Calculated properties

At the r2SCAN+U level, FeMnRbF₆ (space group #74) shows a maximum local magnetic moment of 4.18 μ_B, a volume magnetization μ0M of 0.00 T and an E(lowest non-FM order) − E(FM) of -72 meV per magnetic atom.
At the r2SCAN+U level, Fe₃Li₄F₁₂ (space group #149) (remark: the magnetic order is undecided) shows a maximum local magnetic moment of 4.08 μ_B, a volume magnetization μ0M of 0.00 T and an E(lowest non-FM order) − E(FM) of -32 meV per magnetic atom.